Simulation summary

Al5GaP6 (No. 115), at 3 GPa by HSE06 hybrid DFT -> calculated band-gap energy 2.2 eV
LuMo5 (No. 123) by HSE12+SOC -> calculated band-gap energy 0.0 eV